Calculations on the nearest metal to an H on metal at an O vacancy holding two H (charge 0) in amorphous multicomponent oxide with In, Ga and Zn cations in a mole ratio of 2:1:3 with LAK ΔSCF on r²SCAN geometries (remark: not checked against measurements; a learned potential made the glass) yield a Zn 2p core-level shift (CLS) averaged over 6 Zn sites and referenced to the mean Zn binding energy in the defect-free film of 0.25 eV, a Zn 2p BE shift vs. the defect-free film's Zn mean (lowest of 6 Zn sites) of -0.20 eV, a maximum ΔEB(Zn 2p) over 6 Zn-occupied sites, referenced to the mean for Zn in the defect-free film of 1.04 eV and a site-to-site variation (1σ) in the Zn 2p core-level shift across the 6 sites where the atom in question is Zn of 0.51 eV. Calculations on an O atom (bonded to 4 In; 3.26 Å from the defect) at interstitial H (charge -1; as a hydroxyl; nearest metals Ga at 2.6 Å, Ga at 2.6 Å, In at 2.6 Å, Ga at 2.6 Å and In at 2.7 Å) in amorphous In-Ga-Zn oxide (In:Ga:Zn = 3:2:1) with HSE06 on r²SCAN geometries (remark: such values missed their lab check; a learned potential made the glass; it may ionize in a larger cell; metals trap two of the electrons, and in HSE06 such forms are almost never as stable as charge +1) yield a nuclear quadrupole coupling constant C_Q of ¹⁷O of 1.73 MHz. With RPBE//rev-vdW-DF2, we obtain for Si₃H₈* dissociating to SiH₃SiHSiH₃* + H* on Co/Si-terminated CoSi(100) at 0.6 iPr-dad/nm² (1.56 nm² cell, iPr-dad: 1,4-diisopropyl-1,4-diazabutadiene) (remark: an adsorbate has partly split; an adsorbed state may be short-lived; it may split as it lands) an energy barrier for the surface reaction from the adsorbed initial state of 0.31 eV. Calculations on a pair made of a N vacancy defect and a Ge substitutional on Al in aluminum nitride (AlN) (charge -1, spin 1/2, about Cs symmetry, nucleus: Al with 4 N at 1.86 to 1.90 Å, 5.27 Å from the atom with the most spin, mean of 2 alike) with r²SCAN on HSE06 geometries (remark: this charge is never the stable one) yield a Voronoi atomic spin population ρ of 0.007 electrons. With r²SCAN on HSE06 geometries, we obtain for Ni on Ge's site in rutile GeO2 (P42/mnm) (charge -2, spin 1, about D2h symmetry, nucleus: Ni with 6 O at 1.99 to 2.01 Å, part of the defect and with the most spin) (remark: transition-metal guests' couplings missed their lab check; the orbital term is left out, and may be large) a dipolar hyperfine parameter T for ⁶¹Ni (A∥ = A_iso + 2T) of -2.57 MHz. Calculations on CH₂OH adsorbed on the (0001) face of ruthenium with an existing adlayer of 2.5 acac/nm² (1.59 nm² cell, acac: acetylacetonate) with RPBE//rev-vdW-DF2 (remark: the same calculation in rev-vdW-DF2 missed its lab check on clean surfaces) yield a ΔE_form with CH₄, H₂O and H₂ gases as the energy reference of 1.70 eV. With PBEsol, we obtain for a cluster of 2 Fe atoms on pristine, unpassivated wurtzite ZnO(101̄0) (lowest form found, unreacted with the surface) (remark: the same calculation in r2SCAN+rVV10 missed its lab check; rests on an intact structure that is metastable against reacting with the surface) an Eb = [n E_adatom/slab − E_cluster/slab − (n − 1) E_slab]/n of 0.70 eV, a dissociation energy for loss of one atom as an isolated adatom of 1.40 eV, an energy per metal atom referenced to the bulk phase of the metal of 2.40 eV and a binding energy per atom relative to free atoms (positive = bound) of 3.26 eV. Calculations on the band of the Si-O stretch of O bonded to Mg and Si (the higher in wavenumber of 2 such; one mode per cell) at the reacting site before the step Mg-O-H* + HfCl4 → Mg-O-HfCl3* + HCl (earlier: MgCp2 binds at O-H and loses Cp as CpH, then H2O replaces the grafted group's Cp with OH, releasing CpH) on OH-terminated α-cristobalite SiO₂(101) with 4.9 single Si-OH groups per nm² (1.6 nm² cell) with rev-vdW-DF2 (remark: not checked against measurements; other bonds also changed, which the equation doesn't show) yield an infrared intensity per cell for polarization perpendicular to the surface of 240 km/mol. With optB88-vdW//rev-vdW-DF2, we obtain for Cu(P(CH3)3)(acac) adsorbed on Al-terminated θ-CuAl2(001) precovered with 10.9 Al per nm² (1.83 nm² cell, acac: acetylacetonate) (remark: the same calculation in rev-vdW-DF2 missed its lab check on clean surfaces; the surface itself rearranges; an adsorbed state may be short-lived; it may split as it lands; a bond is so stretched that an adsorbate may be little more than its pieces; the clean surface was searched harder than the layer; it binds differently on the clean surface) a change in adsorbate binding energy from the clean surface (positive = weakened, negative = strengthened) of 0.77 eV. With HSE06, we obtain for a pair made of a H interstitial defect and a Zr substitutional on La in hexagonal La₂O₃ (P3̄m1) (charge +1, spin 1/2, about C1 symmetry, nucleus: La with 7 O at 2.33 to 2.94 Å and 1 H at 2.71 Å, 2.71 Å from the atom with the most spin) (remark: hardly checked against measurements for such a metal; this charge is never the stable one; the isotropic part lacks core polarization) a ¹³⁹La A-tensor principal component (smallest in magnitude) of 36.4 MHz, an intermediate-magnitude principal value of the HFC tensor A(¹³⁹La) of 36.9 MHz and a largest-magnitude principal value of the HFC tensor A(¹³⁹La) of 57.5 MHz. Calculations on a pair made of a Si substitutional on Zr and a Nb substitutional on Zr in monoclinic ZrO₂ (charge -1, spin 1, about C1 symmetry, nucleus: O with 3 Zr at 2.13 to 2.25 Å and 1 Nb at 2.21 Å, 2.21 Å from the atom with the most spin) with HSE06 yield an isotropic hyperfine parameter a for ¹⁷O of 1.75 MHz, a ¹⁷O anisotropic hfi parameter (A∥ − a)/2 of 1.48 MHz, an oxygen-17 quadrupole coupling constant (QCC) of -0.97 MHz, a quadrupolar asymmetry parameter ηQ of 0.42, a Voronoi atomic spin population ρ of 0.055 electrons and a s-orbital spin population in the atom's PAW sphere of -0.001 electrons. Calculations on one H2O molecule in La₂Si₂O₇ (amorphous) (at one cell's lowest site, centred 2 Å from the nearest atom of the undisturbed glass, closest contact H to O 1.51 Å, at rest) with r²SCAN+rVV10 (remark: a learned potential made the glass; bonds of the glass change; for the intact gas, which may also react with the glass) yield a net Bader charge on the molecule of -0.04 e, a maximum bond length in the molecule of 1.021 Å, a max. glass-atom displacement of 1.08 Å and a glass-network distortion energy ΔE_dist of 0.45 eV.